Simulation summary

DFT-PBEsol gives RuAgCo (Pmm2) (in the RuIrCo lattice) a reflectance at 589 nm of 71.49 %, a 589 nm refractive index of 3.156, a 589 nm extinction coefficient of 5.197, a 193 nm refractive index of 0.993 and a 193 nm extinction coefficient of 2.002. DFT (r2SCAN) predicts that ordered Ga0.5In0.5Sb0.5As0.5 (Pmm2) has a reflectance at 589 nm of 39.33 %, a 589 nm refractive index of 3.873, a 589 nm extinction coefficient of 1.337, a 193 nm refractive index of 0.959 and a 193 nm extinction coefficient of 2.352. DFT-PBEsol gives MoZr2TiN2 (Amm2) a reflectance at 589 nm of 53.33 %, a 589 nm refractive index of 3.329, a 589 nm extinction coefficient of 3.129, a 193 nm refractive index of 1.746 and a 193 nm extinction coefficient of 2.242. DFT (r2SCAN) predicts that ZrIrCuAl (F-43m) has a reflectance at 589 nm of 44.87 %, a 589 nm refractive index of 4.237, a 589 nm extinction coefficient of 1.821, a 193 nm refractive index of 1.982 and a 193 nm extinction coefficient of 2.383. DFT-PBEsol predicts that ZrSi2 (Cmcm) (uniaxial strain ε = +2.25% along [100]) has a reflectance at 589 nm of 54.38 %, a 589 nm refractive index of 4.385, a 589 nm extinction coefficient of 3.075, a 193 nm refractive index of 1.471 and a 193 nm extinction coefficient of 3.028. When unstrained ZrSi2 (Cmcm) is measured, the refractive index is 3.544. DFT (r2SCAN) predicts that ordered SrRhGe0.5Si0.5 (P4mm) has a reflectance at 589 nm of 45.53 %, a 589 nm refractive index of 2.037, a 589 nm extinction coefficient of 2.395, a 193 nm refractive index of 1.410 and a 193 nm extinction coefficient of 1.281. r2SCAN+D3(BJ) gives CdPbAs2 (Ama2) a reflectance at 589 nm of 34.51 %, a 589 nm refractive index of 2.959, a 589 nm extinction coefficient of 1.549, a 193 nm refractive index of 1.192 and a 193 nm extinction coefficient of 2.158. SCAN+rVV10 predicts that Hg6STe5 (P3m1) has a reflectance at 589 nm of 36.12 %, a 589 nm refractive index of 3.682, a 589 nm extinction coefficient of 1.065, a 193 nm refractive index of 1.359 and a 193 nm extinction coefficient of 2.013. DFT-PBEsol gives Ti2TaVN2 (P4mm) (-0.5% (100) biaxial strain) a reflectance at 589 nm of 54.09 %, a 589 nm refractive index of 2.854, a 589 nm extinction coefficient of 3.165, a 193 nm refractive index of 1.576 and a 193 nm extinction coefficient of 2.261. DFT-PBEsol predicts that Ni7AuIn4 (P-6m2) has a reflectance at 589 nm of 46.50 %, a 589 nm refractive index of 2.357, a 589 nm extinction coefficient of 2.521, a 193 nm refractive index of 1.347 and a 193 nm extinction coefficient of 2.187. DFT (r2SCAN) predicts that Ta2PdNiSi4 (Pm) has a reflectance at 589 nm of 50.78 %, a 589 nm refractive index of 3.655, a 589 nm extinction coefficient of 2.834, a 193 nm refractive index of 2.086 and a 193 nm extinction coefficient of 2.707. BEEF-vdW gives hexagonal WC (P-6m2) a reflectance at 589 nm of 45.96 %, a 589 nm refractive index of 4.836, a 589 nm extinction coefficient of 1.317, a 193 nm refractive index of 2.899 and a 193 nm extinction coefficient of 2.052. DFT-PBEsol gives MgLa2CrO6 (R-3) (-0.8% (0001) biaxial strain) a reflectance at 589 nm of 18.69 %, a 589 nm refractive index of 2.512, a 589 nm extinction coefficient of 0.151, a 193 nm refractive index of 2.132 and a 193 nm extinction coefficient of 1.281. DFT (LDA) predicts that Pb3HgTe4 (P4/mmm) (at 8 GPa) has a reflectance at 589 nm of 70.26 %, a 589 nm extinction coefficient of 5.373, a 193 nm refractive index of 1.355 and a 193 nm extinction coefficient of 1.842. DFT-PBEsol gives NbPt (Pm-3m) a reflectance at 589 nm of 69.56 %, a 589 nm extinction coefficient of 3.309 and a 193 nm refractive index of 1.610. DFT-PBEsol predicts that ordered Ba0.5Sr0.5Co2P4 (P4/mmm) has a reflectance at 589 nm of 44.26 %, a 589 nm refractive index of 3.038, a 589 nm extinction coefficient of 2.344, a 193 nm refractive index of 2.104 and a 193 nm extinction coefficient of 1.737. DFT (r2SCAN) gives D022 VAl3 ([100], [001] shear strain component = +3.6%) a reflectance at 589 nm of 53.98 %, a 589 nm refractive index of 5.292, a 589 nm extinction coefficient of 2.531, a 193 nm refractive index of 1.073 and a 193 nm extinction coefficient of 3.277. B3PW91 gives CaZnCdSeO6 (R3) a reflectance at 589 nm of 10.15 %, a 589 nm refractive index of 1.935, a 589 nm extinction coefficient of 0.000, a 193 nm refractive index of 2.012 and a 193 nm extinction coefficient of 0.369. DFT (r2SCAN) gives Au3PO4 (P-43m) a reflectance at 589 nm of 11.85 %, a 589 nm refractive index of 1.826, a 589 nm extinction coefficient of 0.547, a 193 nm refractive index of 2.215 and a 193 nm extinction coefficient of 0.761. DFT-PBEsol predicts that SnTe (P63/mmc) (initialized in the NiAs-type phase) has a reflectance at 589 nm of 65.50 %, a 589 nm refractive index of 4.579, a 589 nm extinction coefficient of 4.686, a 193 nm refractive index of 0.552 and a 193 nm extinction coefficient of 2.112. In the lab, SnTe (Fm-3m) shows a refractive index of 6.5. DFT-PBEsol predicts that AuTlI4 (C2/m) (P = 2 GPa) has a reflectance at 589 nm of 29.93 %, a 589 nm refractive index of 1.958, a 589 nm extinction coefficient of 1.558, a 193 nm refractive index of 1.319 and a 193 nm extinction coefficient of 1.489. r2SCAN+rVV10 predicts that α-TiPt (uniaxial strain ε = +4.5% along [010]) has a reflectance at 589 nm of 48.94 %, a 589 nm refractive index of 3.307, a 589 nm extinction coefficient of 2.712, a 193 nm refractive index of 1.538 and a 193 nm extinction coefficient of 2.498. DFT-PBEsol predicts that Nb5Mn4Ni (P4/mmm) has a reflectance at 589 nm of 65.66 %, a 589 nm refractive index of 4.615, a 589 nm extinction coefficient of 4.715, a 193 nm refractive index of 0.816 and a 193 nm extinction coefficient of 2.810. DFT (r2SCAN) predicts that Cu3SbTe4 (P-43m) has a reflectance at 589 nm of 37.17 %, a 589 nm refractive index of 2.880, a 589 nm extinction coefficient of 1.811, a 193 nm refractive index of 1.327 and a 193 nm extinction coefficient of 1.885. DFT (r2SCAN) gives Nb4SO7 (R3) a reflectance at 589 nm of 17.81 %, a 589 nm refractive index of 1.643, a 589 nm extinction coefficient of 1.005, a 193 nm refractive index of 2.451 and a 193 nm extinction coefficient of 1.438. hybrid DFT (HSE06) predicts that Na2MnSnS4 (I-4) (on the lattice of Na2MnSnSe4) has a reflectance at 589 nm of 16.12 %, a 589 nm refractive index of 2.342, a 589 nm extinction coefficient of 0.000, a 193 nm refractive index of 2.283 and a 193 nm extinction coefficient of 1.268. AM05 predicts that AlB2-type NbB2 ([11-20], [0001] shear strain component = +3%) has a reflectance at 589 nm of 70.69 %, a 589 nm refractive index of 2.026, a 589 nm extinction coefficient of 4.301, a 193 nm refractive index of 2.461 and a 193 nm extinction coefficient of 2.210. N12 gives MgSn3Se3Te (Pmm2) a reflectance at 589 nm of 56.53 %, a 589 nm refractive index of 4.663, a 589 nm extinction coefficient of 3.292, a 193 nm refractive index of 1.436 and a 193 nm extinction coefficient of 1.890. SCAN+rVV10 predicts that Cs5AuO2Te (P4/mmm) (uniaxial strain ε = +1.5% along [001]) has a reflectance at 589 nm of 13.27 %, a 589 nm refractive index of 2.146, a 589 nm extinction coefficient of 0.015, a 193 nm refractive index of 1.412 and a 193 nm extinction coefficient of 1.010. HSE06+BSE gives Mg2Lu2O5 (P63/mmc) a reflectance at 589 nm of 9.575 % and a 589 nm refractive index of 1.896. DFT (LDA) predicts that CeAu2Sn2 (I4/mmm) has a reflectance at 589 nm of 54.91 %, a 589 nm refractive index of 3.070, a 589 nm extinction coefficient of 3.267, a 193 nm refractive index of 1.072 and a 193 nm extinction coefficient of 1.847. AM05 gives SnGe5Se5Te (P2/m) (P = 3 GPa) a reflectance at 589 nm of 76.73 %, a 589 nm refractive index of 3.628, a 589 nm extinction coefficient of 6.399, a 193 nm refractive index of 1.422 and a 193 nm extinction coefficient of 1.822.